Calculated properties

According to vdW-DF3-opt2, Ac2AsBr2 (P-3m1, no. 164) has a density of 6.57 g/cm³, an energy above competing phases of 10 meV/atom and a states at Fermi level of 0.33 per eV per atom.
At the r2SCAN+rVV10 level, MgCu2GeTe4 (I-4, no. 82) shows a density of 5.44 g/cm³, an energy above competing phases of 41 meV/atom and a cohesive energy of 3.32 eV/atom.
At the r²SCAN level, Pd5Mg (P4/mmm, no. 123) shows a density of 10.23 g/cm³, an energy above competing phases of 9 meV/atom, a cohesive energy of 4.03 eV/atom and a states at Fermi level of 1.12 per eV per atom.
According to r2SCAN+U, VMnO5 (Cm, no. 8) has a density of 3.44 g/cm³ and an energy above competing phases of 239 meV/atom.